Simulation summary

Calculations on tantalum niobium tungsten carbide (TaNb6WC4) in No. 156 with DFT-HSE06 yield a formation energy from the elements of -0.6 eV atom⁻¹. Calculations on the Ti-Fe-Co-Ga compound TiFeCoGa in No. 216 with WC yield a near-Fermi-level density of states (DOS, window half-width ≈ 0.2 eV) of 0.189 states/eV per atom and an average vF of 2.322 10⁵ m/s. Calculations on titanium ruthenium nickel silicide (Ti2RuNi2Si5) in No. 123 with DFT-PBEsol yield a near-Fermi-level density of states (DOS, window half-width ≈ 0.4 eV) of 0.495 states/eV per atom. Calculations on Sc2Te in P-3m1 (on the lattice of Sc2Se) with r2SCAN+rVV10 yield an average nearest-neighbor distance of 2.850 angstrom and an average nearest-neighbor distance at the 6-coordinate Te site of 2.800 angstrom. Calculations on potassium iron selenide (KFeSe2) in No. 15 (biaxially strained by -0.75% in the (001) plane) with DFT-r2SCAN yield a CBM effective mass of 3.07 m_0. In the lab, NiTiO3 (trigonal) shows a formation enthalpy of -1202.1 kJ/mol (298 K). With vdW-DF2, we obtain for nickel(II) titanate in No. 146 (remark: doubtful: it includes the strain energy of another functional's geometry) a formation energy from the elements of -2.4 eV atom⁻¹. Calculations on the Sc-Co-Pt compound Sc3CoPt2 in No. 123 with DFT (LDA) yield a magnetic moment of 0.0 μ_B/atom. With DFT-r2SCAN, we obtain for PdRu in P-3m1 a cell volume per atom of 14 Å3/atom.